Relaxed structures from a DFT study of one He atom in silicon-rich hydrogenated amorphous silicon nitride (SiN:H) with 13% H (modelled as Si52N56H16)

They can include metastable forms, forms that only their symmetry keeps from distorting, and reference structures, such as a clean host or a free molecule. Many lattices were held, and may come from another functional. Learned potentials proposed many of the starting structures, and made any amorphous part.

A cell of the film with one added He (16 H, 1 He, 56 N and 52 Si atoms), relaxed in r2SCAN+rVV10:
125
Lattice="11.427 0.189 -0.0512 0.1882 11.3242 -0.0172 -0.0513 -0.0174 10.9623" pbc="T T T"
Si 4.638 7.589 0.076
N 8.728 6.046 0.18
Si 8.212 1.472 0.273
Si 3.296 2.573 0.263
N 8.815 8.884 0.314
Si 0.964 10.737 0.282
H 0.283 3.387 0.443
N 0.66 5.665 0.395
Si 5.484 0.403 0.775
Si 8.687 4.439 0.797
Si 2.348 5.746 0.8
N 6.589 1.723 1.046
N 11.354 9.646 0.971
N 3.783 1.004 1.13
N 3.165 4.126 1.19
Si 8.73 7.398 1.243
Si 8.38 10.221 1.361
N 6.615 10.281 1.403
Si 6.323 5.919 1.485
H 3.594 9.911 1.515
N 8.877 0.483 1.554
N 7.151 4.426 1.593
Si 2.769 11.106 1.648
N 4.706 8.23 1.706
Si 11.149 5.725 1.856
N 9.934 4.481 1.969
N 7.213 7.343 1.988
N 10.279 7.254 2.09
Si 6.252 8.787 2.236
Si 6.735 2.917 2.326
N 2.386 6.705 2.317
N 4.96 5.754 2.51
Si 10.707 8.895 2.466
Si 4.066 4.325 2.689
Si 3.988 7.136 2.812
N 9.084 9.515 2.798
N 8.274 2.596 3.239
Si 8.983 0.975 3.299
N 5.27 3.162 3.261
N 2.124 11.084 3.3
Si 1.463 5.713 3.426
Si 9.266 4.058 3.516
He 5.709 0.359 3.638
H 3.918 1.335 3.563
N 10.683 0.97 3.782
N 2.834 4.707 3.898
N 0.194 9.034 3.931
N 6.556 9.124 3.919
H 8.4 5.117 4.081
Si 0.612 10.733 4.093
Si 2.717 0.945 4.264
Si 8.208 9.624 4.264
N 1.638 2.265 4.42
N 4.2 7.651 4.423
N 10.64 3.895 4.527
N 8.305 11.356 4.582
Si 11.373 2.328 4.67
N 0.537 6.265 4.836
Si 5.464 3.076 5.027
H 4.152 6.816 5.02
Si 2.495 3.624 5.128
Si 5.328 8.824 5.057
H 6.208 1.846 5.345
Si 0.556 7.936 5.315
H 6.244 4.25 5.487
H 0.908 10.86 5.531
N 3.933 3.028 5.839
Si 11.349 5.038 5.755
N 3.122 0.455 5.863
Si 3.92 10.244 6.161
Si 8.04 0.305 6.333
N 1.423 4.174 6.318
Si 9.124 8.725 6.282
N 11.211 2.119 6.377
H 4.99 5.98 6.374
N 10.805 8.346 6.511
N 5.943 8.329 6.626
Si 2.4 8.657 6.647
H 8.383 7.545 6.774
Si 3.228 1.82 6.89
N 8.857 10.193 7.146
Si 9.721 1.815 7.188
N 6.557 0.117 7.329
Si 1.123 2.715 7.277
Si 4.987 7.04 7.421
N 3.309 7.483 7.696
Si 6.145 9.754 7.652
N 1.427 9.626 7.832
N 4.51 10.226 7.795
H 11.207 0.268 7.927
N 9.146 3.27 7.928
Si 11.519 8.753 8.033
Si 10.516 4.382 8.065
N 10.344 0.666 8.316
N 3.913 1.577 8.402
Si 9.433 10.759 8.701
N 0.473 3.231 8.806
H 3.643 4.766 8.793
N 4.596 4.413 8.877
N 0.854 7.214 8.917
H 6.775 9.264 8.894
Si 6.605 0.721 8.962
N 6.454 2.431 9.015
N 7.341 5.043 8.969
N 10.128 5.717 9.039
H 8.136 7.537 9.024
Si 7.862 3.414 9.092
Si 4.079 11.281 9.057
Si 5.738 5.665 9.221
Si 2.499 7.642 9.248
N 10.407 9.447 9.164
Si 4.744 2.776 9.365
Si 8.525 6.191 9.448
Si 2.191 9.92 9.47
N 8.113 0.348 9.786
H 10.899 0.999 9.843
N 5.342 0.104 10.018
Si 11.239 6.663 10.016
H 4.808 8.668 10.082
Si 0.85 2.481 10.429
N 3.095 6.764 10.617
N 0.106 0.931 10.718
N 8.63 3.059 10.683
Si 10.389 8.733 10.707
N 5.751 6.323 10.829

A cell of the film with one added He (16 H, 1 He, 56 N and 52 Si atoms), relaxed in r2SCAN+rVV10:
125
Lattice="11.427 0.189 -0.0512 0.1882 11.3242 -0.0172 -0.0513 -0.0174 10.9623" pbc="T T T"
Si 4.62 7.62 0.073
N 8.707 6.067 0.165
Si 8.189 1.491 0.256
Si 3.263 2.585 0.256
N 8.783 8.905 0.303
Si 0.924 10.763 0.273
H 0.25 3.418 0.407
N 0.639 5.692 0.384
Si 5.458 0.426 0.773
Si 8.664 4.46 0.78
Si 2.325 5.775 0.795
N 6.566 1.746 1.029
N 11.324 9.663 0.96
N 3.753 1.021 1.127
N 3.138 4.149 1.172
Si 8.703 7.417 1.231
H 3.543 9.916 1.445
Si 8.353 10.242 1.35
N 6.588 10.308 1.405
N 8.852 0.502 1.537
Si 6.303 5.945 1.481
N 7.129 4.449 1.58
Si 2.737 11.119 1.63
N 4.682 8.255 1.706
Si 11.125 5.746 1.843
N 9.913 4.498 1.95
N 7.193 7.366 1.99
N 10.252 7.271 2.077
Si 6.226 8.812 2.235
Si 6.713 2.938 2.308
N 2.363 6.727 2.314
N 4.934 5.774 2.495
Si 10.68 8.91 2.456
Si 4.042 4.344 2.673
Si 3.966 7.157 2.808
N 9.06 9.538 2.787
N 8.252 2.612 3.222
N 5.238 3.176 3.232
Si 8.96 0.99 3.28
N 2.118 11.068 3.291
Si 1.44 5.728 3.417
Si 9.252 4.068 3.497
H 3.99 1.209 3.605
N 10.668 0.972 3.75
N 2.808 4.717 3.882
N 0.17 9.039 3.92
N 6.527 9.156 3.915
H 8.395 5.128 4.076
Si 0.595 10.736 4.076
Si 2.724 0.916 4.264
Si 8.182 9.648 4.252
N 1.645 2.25 4.378
N 4.184 7.664 4.42
N 10.635 3.896 4.494
Si 11.371 2.327 4.633
N 8.271 11.38 4.563
N 0.515 6.274 4.83
Si 5.43 2.961 4.984
H 4.147 6.827 5.015
Si 2.479 3.617 5.099
Si 5.304 8.845 5.055
H 6.032 1.632 5.187
Si 0.532 7.947 5.309
H 6.334 4.009 5.519
H 0.884 10.868 5.514
Si 11.329 5.035 5.73
N 3.911 3.019 5.817
N 3.076 0.452 5.88
Si 3.898 10.252 6.17
Si 8.009 0.322 6.317
N 11.188 2.113 6.338
N 1.395 4.154 6.281
Si 9.102 8.743 6.266
H 4.969 5.985 6.38
N 10.783 8.368 6.504
N 5.92 8.342 6.621
Si 2.378 8.669 6.645
H 8.361 7.56 6.751
Si 3.2 1.829 6.888
N 8.829 10.211 7.129
Si 9.696 1.828 7.158
N 6.531 0.132 7.32
Si 1.09 2.705 7.251
Si 4.965 7.052 7.423
Si 6.126 9.766 7.647
N 3.288 7.505 7.7
N 1.406 9.654 7.822
N 4.492 10.237 7.801
H 11.179 0.284 7.908
N 9.119 3.284 7.9
Si 10.493 4.388 8.046
Si 11.494 8.787 8.026
N 10.316 0.686 8.293
N 3.898 1.598 8.395
He 2.087 5.139 8.529
Si 9.403 10.782 8.685
N 0.426 3.209 8.777
N 4.599 4.437 8.95
N 7.337 5.066 8.95
N 0.829 7.266 8.925
H 6.762 9.28 8.888
Si 6.582 0.737 8.95
N 6.438 2.447 8.995
N 10.122 5.726 9.025
H 8.14 7.557 9.003
Si 7.844 3.431 9.072
H 3.674 4.812 9.136
Si 4.059 11.303 9.052
Si 5.745 5.693 9.225
N 10.378 9.476 9.155
Si 2.478 7.685 9.251
Si 4.736 2.787 9.373
Si 8.522 6.211 9.43
Si 2.163 9.957 9.463
N 8.089 0.366 9.773
H 10.858 1.017 9.828
N 5.32 0.128 10.015
Si 11.216 6.69 10.006
H 4.781 8.703 10.082
Si 0.811 2.492 10.408
N 3.078 6.791 10.612
N 0.055 0.951 10.71
N 8.606 3.079 10.665
Si 10.356 8.756 10.694
N 5.744 6.366 10.825

A cell of the film with one added He (16 H, 1 He, 56 N and 52 Si atoms), relaxed in r2SCAN+rVV10:
125
Lattice="11.427 0.189 -0.0512 0.1882 11.3242 -0.0172 -0.0513 -0.0174 10.9623" pbc="T T T"
Si 4.661 7.61 0.087
N 8.753 6.067 0.193
Si 8.239 1.49 0.28
Si 3.321 2.595 0.275
N 8.836 8.905 0.325
Si 0.987 10.755 0.292
H 0.309 3.41 0.449
N 0.683 5.687 0.403
Si 5.507 0.426 0.792
Si 8.713 4.457 0.804
Si 2.372 5.765 0.809
N 11.374 9.665 0.981
N 3.804 1.028 1.145
N 6.617 1.743 1.051
N 3.189 4.149 1.197
Si 8.752 7.418 1.255
Si 8.402 10.242 1.372
N 6.637 10.308 1.423
Si 6.348 5.941 1.496
H 3.623 9.932 1.508
N 8.904 0.501 1.561
N 7.177 4.447 1.6
N 4.727 8.25 1.717
Si 2.793 11.123 1.657
Si 11.174 5.744 1.863
N 9.967 4.493 1.969
N 7.235 7.367 2.002
N 10.3 7.271 2.101
Si 6.27 8.812 2.249
Si 6.761 2.938 2.327
N 2.411 6.722 2.328
N 4.985 5.773 2.521
Si 10.727 8.911 2.476
Si 4.092 4.344 2.699
Si 4.013 7.155 2.822
N 9.105 9.535 2.81
N 8.3 2.614 3.243
N 5.286 3.172 3.249
Si 9.007 0.994 3.304
N 2.153 11.082 3.312
Si 1.489 5.727 3.435
Si 9.302 4.07 3.515
H 4.022 1.218 3.626
N 10.71 0.982 3.785
N 2.859 4.719 3.906
N 0.215 9.045 3.941
N 6.571 9.159 3.93
H 8.441 5.136 4.064
Si 0.635 10.743 4.1
Si 2.757 0.924 4.29
Si 8.225 9.652 4.274
N 1.685 2.261 4.41
N 4.225 7.67 4.433
N 10.679 3.906 4.525
N 8.318 11.384 4.585
Si 11.414 2.337 4.667
N 0.564 6.278 4.846
Si 5.465 2.884 4.989
H 4.185 6.834 5.029
H 5.984 1.513 5.141
Si 2.53 3.624 5.127
Si 5.347 8.849 5.069
Si 0.578 7.949 5.324
H 0.925 10.87 5.539
H 6.433 3.847 5.559
N 3.958 3.009 5.837
Si 11.383 5.048 5.759
N 3.109 0.449 5.904
Si 3.94 10.251 6.189
Si 8.063 0.334 6.339
N 1.457 4.178 6.316
He 7.761 5.554 6.257
Si 9.152 8.762 6.295
N 11.242 2.136 6.376
H 5.025 5.987 6.38
N 10.828 8.363 6.519
N 5.965 8.345 6.634
Si 2.424 8.661 6.658
H 8.4 7.617 6.83
Si 3.238 1.825 6.911
N 8.899 10.236 7.147
Si 9.749 1.841 7.191
N 6.582 0.134 7.341
Si 1.146 2.732 7.286
Si 5.014 7.05 7.429
N 3.333 7.487 7.706
Si 6.173 9.768 7.663
N 1.454 9.638 7.842
N 4.539 10.234 7.818
H 11.235 0.298 7.934
N 9.172 3.293 7.935
Si 10.542 4.404 8.075
Si 0.115 8.581 8.093
N 10.375 0.698 8.326
N 3.937 1.589 8.417
Si 9.464 10.789 8.708
N 0.498 3.252 8.814
H 3.664 4.783 8.813
N 4.618 4.429 8.891
N 0.877 7.231 8.925
H 6.816 9.279 8.899
Si 6.63 0.737 8.974
N 6.479 2.446 9.024
N 7.363 5.056 8.993
N 10.149 5.738 9.047
H 8.153 7.552 9.036
Si 7.888 3.43 9.102
Si 4.105 11.294 9.076
Si 5.761 5.68 9.235
N 10.43 9.47 9.171
Si 2.522 7.656 9.257
Si 4.769 2.791 9.376
Si 8.546 6.209 9.462
Si 2.214 9.933 9.481
N 8.141 0.368 9.793
H 10.926 1.022 9.854
N 5.369 0.121 10.036
Si 11.26 6.684 10.025
H 4.832 8.688 10.094
Si 0.878 2.501 10.439
N 3.12 6.782 10.627
N 0.133 0.951 10.729
N 8.657 3.076 10.691
Si 10.408 8.755 10.715
N 5.774 6.344 10.841

A cell of the film with one added He (16 H, 1 He, 56 N and 52 Si atoms), relaxed in r2SCAN+rVV10:
125
Lattice="11.099 -0.0398 -0.0153 -0.0393 11.3021 -0.1179 -0.0156 -0.1183 11.2209" pbc="T T T"
N 1.468 7.104 -0.057
Si 3.18 7.547 -0.081
Si 8.303 7.879 -0.068
Si 0.86 5.433 0.032
N 7.553 9.405 -0.031
Si 10.628 1.586 0.251
Si 1.645 2.605 0.305
N 9.955 8.067 0.428
N 10.342 5.092 0.534
Si 3.595 4.772 0.56
N 5.04 10.125 0.567
N 1.93 4.32 0.82
Si 0.825 10.462 0.84
N 9.297 2.567 0.855
N 4.088 6.405 0.93
H 4.387 1.187 1.002
Si 7.456 6.045 1.028
Si 3.55 9.439 1.1
N 2.482 10.803 1.053
H 5.298 3.314 1.343
Si 6.511 9.607 1.303
N 10.915 0.37 1.432
Si 2.982 1.126 1.411
N 4.332 3.594 1.475
Si 5.496 6.566 1.974
H 6.218 1.463 2.072
Si 10.444 8.266 2.057
Si 10.022 5.51 2.225
N 0.666 9.4 2.165
H 7.139 10.634 2.161
N 6.393 8.155 2.316
N 8.472 6.275 2.437
N 0.058 6.806 2.521
N 3.285 8.598 2.649
Si 9.304 2.559 2.712
N 2.813 1.728 3.014
Si 3.647 3.199 3.014
N 9.201 8.836 3.124
Si 10.723 0.675 3.204
N 10.097 4.067 3.226
Si 7.87 7.738 3.342
Si 1.921 9.411 3.4
Si 6.182 1.713 3.529
N 5.008 6.082 3.565
H 6.216 10.763 3.632
N 7.816 2.469 3.749
N 5.113 3.035 3.877
Si 3.766 7.387 3.853
N 2.329 6.35 4.028
H 7.985 5.025 4.068
Si 0.767 6.988 4.065
N 5.58 0.117 4.16
N 2.674 10.706 4.239
Si 1.996 0.954 4.309
Si 9.597 10.142 4.274
Si 2.463 4.669 4.369
Si 5.181 4.597 4.622
N 1.075 8.582 4.661
H 8.287 10.627 4.809
Si 7.879 3.824 4.887
Si 10.543 4.405 4.91
N 10.644 6.136 4.927
Si 4.29 10.409 4.884
N 4.332 8.599 5
N 1.072 3.911 5.196
N 3.733 4.777 5.509
N 6.438 4.183 5.723
N 2.426 1.596 5.881
Si 7.464 7.932 5.872
N 9.243 3.851 5.976
Si -0.005 9.17 5.976
N 6.207 6.813 6.244
Si 10.329 6.922 6.379
Si 5.079 8.106 6.494
N 6.477 9.207 6.548
H 10.957 1.358 6.648
Si 1.488 2.879 6.552
N 4.441 10.95 6.558
H 4.8 2.247 6.849
N 8.814 7.576 6.872
H 6.995 0.495 6.993
Si 3.755 1.207 7.008
Si 6.344 5.293 6.988
Si 3.332 5.12 7.09
N 0.134 2.148 7.31
Si 6.06 10.689 7.273
N 10.553 5.523 7.449
H 1.181 10.727 7.354
N 0.298 10.218 7.459
N 2.501 3.73 7.631
N 2.264 6.455 7.594
Si 9.256 4.41 7.691
N 4.854 5.287 7.831
H 8.972 1.236 7.859
N 7.642 4.948 8.06
Si 3.344 7.777 8.109
H 2.546 9.004 8.314
Si 0.727 6.092 8.457
Si 9.2 7.946 8.528
Si 10.092 1.889 8.584
He 6.401 2.401 9.009
N 10.887 7.463 9.003
N 9.136 9.635 8.951
N 6.152 10.504 9.029
Si 10.722 10.412 9.104
H 2.194 11.035 9.149
N 9.576 3.422 9.219
Si 3.174 0.878 9.29
Si 2.437 3.831 9.316
Si 4.88 5.757 9.474
N 1.062 4.858 9.609
Si 7.267 5.64 9.603
N 8.158 7.126 9.561
N 4.015 7.275 9.627
N 10.567 0.772 9.823
Si 7.744 10.302 9.805
N 2.316 2.262 9.934
N 3.831 4.541 10.1
Si 5.114 11.16 10.337
H 8.148 0.348 10.372
N 0.522 9.73 10.467
Si 0.198 8.041 10.588
Si 9.234 3.844 10.947
H 5.994 0.948 11.018
N 7.737 4.693 11.011

A cell of the film with one added He (16 H, 1 He, 56 N and 52 Si atoms), relaxed in r2SCAN+rVV10:
125
Lattice="11.099 -0.0398 -0.0153 -0.0393 11.3021 -0.1179 -0.0156 -0.1183 11.2209" pbc="T T T"
N 1.468 7.108 -0.063
Si 3.18 7.551 -0.083
Si 8.302 7.876 -0.072
Si 0.86 5.435 0.029
N 7.551 9.4 -0.038
Si 10.627 1.587 0.252
Si 1.643 2.609 0.303
N 9.956 8.062 0.418
N 10.342 5.091 0.53
Si 3.592 4.775 0.558
N 5.041 10.134 0.564
N 1.928 4.324 0.819
Si 0.824 10.463 0.835
N 9.295 2.569 0.854
N 4.085 6.408 0.928
H 4.382 1.192 1.003
Si 7.454 6.04 1.024
N 2.48 10.806 1.049
Si 3.552 9.444 1.096
H 5.293 3.316 1.347
Si 6.512 9.608 1.298
N 10.915 0.37 1.431
Si 2.977 1.13 1.41
N 4.326 3.598 1.478
Si 5.494 6.567 1.969
Si 10.45 8.258 2.045
H 6.214 1.467 2.069
Si 10.023 5.505 2.221
N 0.667 9.396 2.155
H 7.143 10.633 2.157
N 6.392 8.154 2.309
N 8.469 6.264 2.431
N 0.061 6.799 2.513
N 3.285 8.602 2.646
Si 9.299 2.56 2.709
N 2.803 1.731 3.014
Si 3.639 3.202 3.015
N 9.205 8.818 3.107
Si 10.713 0.669 3.2
N 10.099 4.063 3.225
Si 7.87 7.729 3.333
Si 1.919 9.414 3.394
Si 6.178 1.72 3.525
N 5.007 6.085 3.561
H 6.212 10.768 3.626
N 7.808 2.484 3.741
Si 3.765 7.391 3.85
N 5.105 3.037 3.877
N 2.327 6.355 4.029
H 7.999 5.04 4.079
Si 0.764 6.99 4.06
N 5.578 0.123 4.157
N 2.671 10.708 4.236
Si 1.99 0.955 4.311
Si 9.58 10.125 4.251
Si 2.459 4.673 4.373
Si 5.178 4.601 4.617
N 1.067 8.587 4.653
H 8.246 10.563 4.758
Si 7.88 3.833 4.886
Si 10.542 4.405 4.91
N 10.64 6.136 4.921
Si 4.288 10.413 4.88
N 4.331 8.603 4.998
N 1.069 3.915 5.205
N 3.733 4.785 5.508
He 9.295 1.15 5.715
N 6.436 4.189 5.717
N 2.426 1.599 5.88
Si 7.464 7.934 5.866
N 9.242 3.855 5.98
Si -0.018 9.17 5.966
N 6.206 6.817 6.24
Si 10.327 6.921 6.374
Si 5.079 8.11 6.49
N 6.478 9.21 6.543
Si 1.486 2.879 6.559
N 4.44 10.953 6.555
H 0.097 1.209 6.87
H 4.803 2.247 6.859
N 8.812 7.574 6.867
H 6.992 0.5 6.993
Si 3.753 1.209 7.008
Si 6.34 5.297 6.984
Si 3.332 5.127 7.088
Si 6.058 10.691 7.27
N 0.178 2.113 7.354
N 10.553 5.523 7.445
H 1.257 10.585 7.417
N 0.298 10.221 7.456
N 2.506 3.737 7.629
N 2.263 6.461 7.591
Si 9.251 4.417 7.69
N 4.853 5.295 7.83
H 8.96 1.247 7.898
N 7.636 4.945 8.059
Si 3.347 7.778 8.107
H 2.552 9.007 8.316
Si 0.727 6.095 8.454
Si 9.199 7.947 8.522
Si 10.095 1.897 8.594
N 9.131 9.639 8.942
N 10.886 7.464 8.996
N 6.148 10.505 9.025
Si 10.715 10.415 9.105
N 9.582 3.433 9.216
H 2.188 11.041 9.152
Si 3.17 0.882 9.289
Si 2.438 3.834 9.313
Si 4.88 5.76 9.474
N 1.064 4.862 9.605
Si 7.264 5.64 9.601
N 8.159 7.124 9.556
N 4.016 7.279 9.626
N 10.56 0.77 9.831
Si 7.739 10.301 9.801
N 2.322 2.267 9.937
N 3.832 4.544 10.099
Si 5.112 11.168 10.33
H 8.143 0.344 10.375
N 0.521 9.732 10.461
Si 0.198 8.042 10.58
Si 9.234 3.846 10.943
H 5.987 0.969 10.995
N 7.736 4.691 11.006

A cell of the film with one added He (16 H, 1 He, 56 N and 52 Si atoms), relaxed in r2SCAN+rVV10:
125
Lattice="11.099 -0.0398 -0.0153 -0.0393 11.3021 -0.1179 -0.0156 -0.1183 11.2209" pbc="T T T"
Si 3.176 7.54 -0.057
N 1.465 7.104 -0.032
Si 8.299 7.881 -0.041
N 7.551 9.413 0.006
Si 0.864 5.433 0.055
Si 10.647 1.602 0.275
Si 1.659 2.605 0.326
N 9.951 8.07 0.454
Si 3.596 4.765 0.582
N 10.347 5.106 0.555
N 5.025 10.102 0.575
N 1.933 4.318 0.842
N 9.322 2.589 0.88
Si 0.825 10.468 0.868
H 4.398 1.172 1.043
N 4.082 6.397 0.955
Si 7.454 6.038 1.051
Si 3.536 9.429 1.121
N 2.482 10.8 1.077
Si 6.477 9.561 1.324
He 8.367 0.336 1.385
Si 2.987 1.122 1.437
H 5.299 3.307 1.367
N 10.944 0.394 1.463
N 4.332 3.588 1.5
Si 5.489 6.536 1.997
H 6.226 1.44 2.113
Si 10.438 8.273 2.083
Si 10.025 5.518 2.246
N 0.659 9.408 2.192
N 6.372 8.115 2.333
H 7.036 10.537 2.264
N 8.471 6.274 2.457
N 0.054 6.816 2.548
Si 9.316 2.574 2.738
N 3.278 8.596 2.674
N 2.804 1.731 3.037
Si 3.646 3.197 3.039
N 9.187 8.843 3.141
Si 10.733 0.685 3.233
N 10.103 4.078 3.252
Si 7.862 7.732 3.363
Si 1.916 9.412 3.427
H 6.095 10.779 3.508
Si 6.185 1.712 3.565
N 5 6.068 3.59
N 7.819 2.479 3.77
N 5.113 3.034 3.902
Si 3.764 7.385 3.875
H 7.989 5.037 4.101
N 2.326 6.35 4.052
Si 0.765 6.991 4.091
N 5.562 0.124 4.184
Si 1.997 0.955 4.336
Si 9.59 10.148 4.294
N 2.669 10.705 4.266
Si 2.463 4.668 4.393
Si 5.178 4.593 4.649
N 1.072 8.583 4.688
H 8.282 10.638 4.829
Si 7.881 3.83 4.912
Si 10.545 4.411 4.937
Si 4.287 10.41 4.911
N 10.644 6.14 4.955
N 4.33 8.597 5.023
N 1.072 3.911 5.22
N 3.731 4.774 5.535
N 6.438 4.18 5.747
N 2.43 1.597 5.906
Si 7.462 7.929 5.894
N 9.245 3.853 6.001
Si -0.01 9.174 6
N 6.206 6.809 6.266
Si 10.328 6.926 6.406
Si 5.078 8.102 6.516
H 10.913 1.406 6.64
Si 1.489 2.88 6.576
N 6.476 9.203 6.568
N 4.442 10.952 6.581
H 4.805 2.246 6.889
N 8.811 7.573 6.897
H 6.994 0.493 7.031
Si 3.757 1.207 7.035
Si 6.343 5.29 7.013
Si 3.33 5.121 7.114
N 0.128 2.155 7.33
Si 6.057 10.682 7.296
H 1.144 10.773 7.358
N 10.552 5.525 7.474
N 0.289 10.221 7.484
N 2.263 6.456 7.618
N 2.502 3.729 7.655
Si 9.259 4.409 7.716
H 8.973 1.241 7.885
N 4.853 5.286 7.855
N 7.642 4.943 8.086
Si 3.344 7.776 8.134
H 2.547 9.004 8.339
Si 0.728 6.093 8.482
Si 10.094 1.891 8.61
Si 9.198 7.943 8.553
N 10.885 7.462 9.03
N 9.132 9.63 8.979
N 6.138 10.478 9.05
Si 10.718 10.413 9.131
N 9.583 3.425 9.244
H 2.184 11.034 9.168
Si 3.169 0.871 9.312
Si 2.44 3.83 9.338
Si 4.881 5.754 9.498
N 1.067 4.858 9.632
Si 7.267 5.638 9.628
N 8.151 7.129 9.587
N 4.013 7.27 9.653
Si 7.733 10.293 9.822
N 10.566 0.774 9.851
N 2.321 2.26 9.953
N 3.836 4.534 10.123
H 8.136 0.351 10.345
Si 5.105 11.143 10.353
N 0.516 9.732 10.496
Si 0.194 8.042 10.615
H 5.988 0.935 11.025
Si 9.244 3.852 10.97
N 7.744 4.692 11.032
